DFT results

- MoSe3TeZr (P3m1): r2SCAN+rVV10 cell volume per atom 24.0 Å³ per atom
- Ni2PtSi4 (R-3m), at 9 GPa: r2SCAN meta-GGA cell volume per atom 13.0 Å³ per atom
- AlAs3Ga2InSb (Amm2), +1.5% biaxial strain in the (001) plane: HSE06 hybrid DFT cell volume per atom 26.2 Å³ per atom
- CuGe3La (I4mm): DFT (PBEsol) cell volume per atom 19.2 Å³ per atom
- Ba2Ga4InMgZn2 (C222), -1% biaxial strain in the (001) plane: CHGNet 0.3.0 (machine-learned potential) cell volume per atom 24.4 Å³ per atom
- Al3PdSi2Zr3 (P-62m): DFT (PBEsol) cell volume per atom 16.7 Å³ per atom
- Ag3NaSe4Ti (P-43m): DFT-LDA cell volume per atom 24.7 Å³ per atom
- Al2NP (Pmn21): MS2 cell volume per atom 14.6 Å³ per atom
- GeIn2N4Zn (I-42m): r2SCAN meta-GGA cell volume per atom 13.4 Å³ per atom
- CoNiPt2Si2 (R3m): SevenNet-0 (machine-learned potential) (remark: doubtful: it relaxed to a cell whose proportions differ from the given one's by over 8%) cell volume per atom 13.9 Å³ per atom
- Ca2IrLa2 (P4/mmm): mBEEF cell volume per atom 36.8 Å³ per atom
- Al4GaInPd4 (C2/m), -2% uniaxial strain along [001]: r2SCAN meta-GGA cell volume per atom 16.6 Å³ per atom
- Ta4Mo3 (P6/mmm): r2SCAN meta-GGA cell volume per atom 17.4 Å³ per atom
- Mo2RuCu (P4mm): r2SCAN meta-GGA cell volume per atom 14.2 Å³ per atom
- KNS3 (R3m): HISS cell volume per atom 26.0 Å³ per atom
- GaAl2PBi2 (Imm2): DFT (PBEsol) cell volume per atom 27.5 Å³ per atom